Calculated properties

- Li (Im3̄m, #229): PBE unit cell dimension a 3.439 Å, density 0.567 g cm⁻³, average nearest-neighbor distance 2.978 Å [experimental value: a = 3.49 Å (bcc), density 0.53 g/cm³ (bcc, 293 K)]
- α-BrHfN: GW (G₀W₀@PBE) computed energy gap 3.4 eV
- CdO₁₀Sn₄Zn (Amm2, #38), on the lattice of MgZnSn4O10: r2SCAN electron effective mass m* 0.25 m_0
- MoN₂Zr (R3̄m, #166), +6.75% shear strain between [0001] and [11-20]: PET-OMat-S (machine-learned potential) total energy per atom referenced to zero strain 29.60 meV per atom, τ_shear 12.73 GPa
- AlN (F4̄3m, #216): PBE0 computed energy gap 5.3 eV [experimental value: band gap 5.34 eV (zinc blende, indirect)]
- AuMnSb (P4/nmm): vdW-DF2 (remark: doubtful: it includes the strain energy of another functional's geometry) formation energy per atom 0.3 eV atom⁻¹
- AlLaO₆Sc₂ (R3, #146): MACE-MPA-0 (machine-learned potential) formation energy per atom -3.4 eV atom⁻¹
- Ga₃InS₄ (P3m1, #156), +1.5% uniaxial strain along [1-100]: PBE+D3(BJ) mean transverse normal strain -0.373 %
- HgSeTeZn (P3m1, #156): LDA lowest zone-centre optic mode frequency (negative when imaginary) 23.67 cm⁻¹
- Zr2AlC MAX phase (P63/mmc), -1% biaxial strain in the (0001) plane: MACE-MPA-0 (machine-learned potential) total energy per atom referenced to zero strain 2.878 meV per atom, average in-plane normal stress (+ tensile, − compressive) -2.720 GPa
- Al₄CuRh (P4/mmm, #123): r2SCAN DOS within ~0.2 eV of EF 0.427 states/eV per atom
- NbReS₂Te₂ (Pmn2₁, #31), +1.2% biaxial strain in the (001) plane: r2SCAN+rVV10 DOS within ~0.4 eV of EF 0.350 states/eV per atom